Computed values

[HSE06 ΔSCF on r2SCAN geometries] amorphous form of InGaZnO4, O atom (neighbours Ga at 1.84 Å (which has 4 O), Ga at 1.86 Å (5 O), In at 2.16 Å (5 O); 2.59 Å from the defect) at interstitial H (charge -1; as H on metal; nearest metals Zn at 1.7 Å, In at 1.9 Å, Zn at 2.7 Å, In at 2.9 Å and Ga at 3.3 Å) (remark: not checked against measurements; a learned potential made the glass; usually not the lowest form at this charge; includes a lasting rearrangement of the glass; without the cell's charged background, about 0.2 eV higher per unit of positive charge): O 1s chemical shift in binding energy, referenced to the average of all O sites in the defect-free film = 0.48 eV